ωB97X-D3(BJ) gives the gas-phase ligand exchange WCl6 + GeH4 → WHCl5 + GeH3Cl a newly formed W–H bond distance in product 1 of 1.65 Å, a Mayer's bond order for the new tungsten-hydrogen bond in the first-listed product of 0.87, a partial atomic charge (Hirshfeld) on W in product 1 of 0.53 e, a Ge–Cl internuclear separation for the new bond in the second-listed product of 2.15 Å, a Ge–Cl Mayer bond order in the second product (new bond) of 1.01 and a partial atomic charge of germanium in the second product (Hirshfeld method) of 0.33 e.
ωB97X-D3(BJ) predicts that the transition state of the gas-phase insertion WH2Cp2 + SiF2 → WH(SiHF2)Cp2 (singlet path) has a bond-breaking W···H distance of 2.13 Å, a MBO of the breaking W–H bond of 0.27, an interatomic distance R(W-Si) of the incipient bond of 2.74 Å, a Mayer bond order of the incipient W···Si bond of 0.79, an interatomic distance R(Si-H) of the incipient bond of 1.63 Å and a Mayer bond order of the incipient Si···H bond of 0.64.
ωB97X-D3(BJ) predicts that the transition state of the gas-phase ligand exchange WH2Cp2 + SiCl4 → WHCp2Cl + SiHCl3 (singlet path) has a bond-breaking W···H distance of 2.20 Å, a MBO of the breaking W–H bond of 0.25, a bond-breaking Si···Cl distance of 2.35 Å, a MBO of the breaking Si–Cl bond of 0.66, an interatomic distance R(W-Cl) of the incipient bond of 3.04 Å and a Mayer bond order of the incipient W···Cl bond of 0.40.